{"formula": "MgTi2Pt2(100) surface", "sg": "P4/mbm", "case": "3.8 Å thick", "xc": "r²SCAN+SOC", "electron work function [eV]": 4.1}
{"formula": "Ba4PtAg2", "sg": "C2/m", "case": "(110) surface, 13.5 Å film", "xc": "HSE12s", "electron work function [eV]": 2.4}
{"formula": "La2Sb(001) surface", "sg": "Pnma", "case": "10.5 Å thick", "xc": "PBEsol", "electron work function [eV]": 2.8}
{"formula": "CoAgAl2(100) surface", "sg": "I-4m2", "case": "11.0 Å thick", "xc": "HSE06", "electron work function [eV]": 4.0}
{"formula": "Ti4RhAg(110) surface", "sg": "P4/mmm", "case": "4.2 Å thick", "xc": "r2SCAN", "electron work function [eV]": 4.0}
{"formula": "Nb2Fe(100) surface", "sg": "I4/mcm", "case": "9.0 Å thick", "xc": "r2SCAN", "electron work function [eV]": 3.4}
{"formula": "NbNi2(001) surface", "sg": "I4/mmm", "case": "3.9 Å thick", "xc": "r2SCAN", "electron work function [eV]": 4.9}
{"formula": "Ba2SrMg(110) surface", "sg": "P4/mmm", "case": "15.3 Å thick", "xc": "r2SCAN", "remark": "doubtful: the differences between the cells may be largely numerical noise or rounding", "electron work function [eV]": 2.5}
{"formula": "BaFeRhP2", "sg": "I-4m2", "case": "(100) surface, 7.7 Å film", "xc": "HSE06", "electron work function [eV]": 3.8}
{"formula": "MoRu2", "case": "film with its surfaces parallel to the (0001) planes, ≈13 Å thick, Ru → Co substitution at the outermost Ru sites", "xc": "HSE06", "remark": "doubtful", "electron work function [eV]": 3.9}
{"formula": "NiCuIn4", "sg": "P4/mmm", "case": "(101) surface, 7.1 Å film", "xc": "LDA", "electron work function [eV]": 4.3}
{"formula": "Np2Pt2In(100) surface", "sg": "P4/mbm", "case": "7.6 Å thick", "xc": "r2SCAN", "remark": "not the ground state", "electron work function [eV]": 3.2}